Computed values

* GeSb₂Se₂Te₂ in R3m, freestanding sheet, thickness of 2 layers: r²SCAN+rVV10 (remark: doubtful) VBM depth below vacuum 4.8 eV
* GeBi₂S₂Te₂ in R3̄m: LDA E_f -0.1 eV atom⁻¹
* Heusler SnNi₂Li, (110) facet, film thickness 8.5 Å: LDA vacuum work function 4.5 eV
* Ti₅Zr₂HfN₄ in Amm2: PBE (remark: doubtful: it includes the strain energy of another functional's geometry) E_f -1.3 eV atom⁻¹
* Mo₂W₂SSe₇ in Cm, neutral antisite S on the Se sublattice (site 5 of 7), 24-atom simulation cell: PBE+D3(BJ) calculated width of the largest electronic gap close to EF 0.793 eV, calculated energy gap between occupied and unoccupied states 0.793 eV
* BiAsO4 in I41/a, neutral O vacancy, 24-atom cell, from the pure elements: PBEsol defect formation enthalpy ΔHf 2.0 eV
* Al₅PAs₄ in I4̄m2, (100) facet, film thickness 6.0 Å: HSE06 calculated minimum direct band gap 1.133 eV
* Zr4Al2CS in P-3m1, P substituting for C, 1 in 4: PET-OMAD-S (machine-learned potential) energy of substitution -0.4 eV
* WNbTaS₆ in Cm, freestanding sheet, layer number N = 1: r²SCAN+rVV10 (remark: doubtful: it includes the strain energy of another functional's geometry) E_f -1.1 eV atom⁻¹
* marcasite-type RuAs2 in Pnnm: SCAN (remark: doubtful) calculated width of the largest electronic gap close to EF 0.638 eV, calculated energy gap between occupied and unoccupied states 0.638 eV; vs experimental value: optical gap = 0.8 eV (300 K, direct, approximate)
* SnBiSbTe4 in R3m: LDA (remark: doubtful: the gap is so narrow that the bands may be inverted) me* 0.10 mₑ
* awaruite (Ni₃Fe): PBE DOS within ~0.4 eV of EF 0.823 states/eV per atom, DOS spin polarization near EF -57.82 %, largest single-site spin moment (m_max) 2.863 μB; vs experimental value: ordered moment = 2.97 μB (Cu3Au type (L1_2), for Fe, 298 K, neutron diffraction and magnetization)
* Sn₂GeSe₆ in P3̄1m: SevenNet-0+D3(BJ) (machine-learned potential) (remark: without LO-TO splitting) top zone-centre optical mode 207 cm-1
* beta-TeO2 in Pbca, sheet, 1 layer: PBEsol+D3(BJ) VBM depth below vacuum 5.6 eV
* SiGe in P6₃mc, Pb dopant on a Ge site (site 1 of 2), 1/16 substitution: LDA calculated energy gap between occupied and unoccupied states 0.024 eV
* Pb3SnO4 in Pm: HSE06@PBE calculated minimum direct band gap 2.384 eV
* CdZnSi₂O₆ in Cm: PBEsol crystallographic density Dx 5.709 g/cm3, avg. NN distance rNN 1.825 Å, length of lattice vector a 11.52 Å, lattice parameter b 2.831 Å, c 5.967 Å, β angle of the conventional unit cell 99.45 degrees
* ZnMgSe₂ in R3m, neutral Se vacancy (next to 3 Mg and 1 Zn), 28-atom supercell, referenced to the pure elements: AM05 (remark: doubtful: it includes the strain energy of another functional's geometry) defect formation enthalpy ΔHf 3.5 eV
* 2H-tungsten telluride, freestanding sheet, thickness of 2 layers: rev-vdW-DF2 calculated minimum direct band gap 1.066 eV
* nickel monoaluminide, thin (110)-oriented layer, approximately 12 Å thick, with Pt on the outermost Al sites: PBEsol DOS within ~0.2 eV of EF 0.617 states/eV per atom
* B₂CS in R3m, (112̄0) facet, film thickness 4.3 Å: PBEsol avg. NN distance rNN 1.625 Å, slab thickness d between the centres of the outermost atoms 3.312 Å, minimum interatomic distance 1.485 Å
* NiCO3 in R-3c, Cr substituting for Ni, 1 in 8: HSEsol calculated width of the largest electronic gap close to EF 1.748 eV, calculated energy gap between occupied and unoccupied states 1.602 eV, total spin moment ms of the cell 2 μB, largest single-site spin moment (m_max) 3.628 μB
* Zn₄SSe₂Te in P3m1, (112̄0) facet, film thickness 8.2 Å: PET-MAD-S 1.6 (machine-learned potential) surface energy per unit area 0.3 J m-2
* Al₂NiNb in I4̄m2, (100) facet, film thickness 3.8 Å: PET-OMat-S (machine-learned potential) surface energy per unit area 1.6 J m-2
* elpasolite caesium silver indium chloride: LDA bulk elastic modulus 40 GPa
* TiGeSi, thin (010)-oriented layer, approximately 9 Å thick, indexed in the ordered unit cell, with V on the outermost Ge sites: r2SCAN DOS within ~0.2 eV of EF 0.594 states/eV per atom, DOS spin polarization near EF 9.77 %, largest single-site spin moment (m_max) 1.658 μB
* SnHf₃Si₂Ge₂O₁₆ in Pmm2: PBE directionally averaged hole effective mass (harmonic mean) 1.656 mₑ, ΔE_mix vs. Immm Sn₂SiGeO₈ and Immm Hf₂SiGeO₈ 5.563 meV/atom
* GaS, sheet: PBE (remark: doubtful) conduction band minimum below the vacuum level 3.9 eV
* Co2NiSi6 in P-3m1, (10-10) surface, 13.1 Å film: PBE DOS within ~0.2 eV of EF 0.385 states/eV per atom
* PdIr in P4/mmm, (110) facet, film thickness 5.8 Å: PBEsol vacuum work function 5.3 eV
* Zr₂HfCN₂ in Imm2, (010) facet, film thickness 4.6 Å: PBEsol DOS within ~0.2 eV of EF 0.480 states/eV per atom
* ZnCdSn₂O₄ in P4/mmm: LDA calculated energy gap 0.0 eV